Simulation summary

PBEsol run on tetragonal PbMgSe2 in P4/mmm, #123 finished: lowest optical phonon at the zone centre (negative if imaginary) = 46.27 cm⁻¹
HSE06 run on ScRuSn5 in P4/mmm finished: lowest optical phonon at the zone centre (negative if imaginary) = -61.29 cm⁻¹
PBEsol run on tetragonal EuCo4Sb3 in P4/mmm, #123 finished: lowest optical phonon at the zone centre (negative if imaginary) = 67.01 cm⁻¹
EAM (force field) run on FeNi3Ag in Cmcm finished: lowest optical phonon at the zone centre (negative if imaginary) = 83.47 cm⁻¹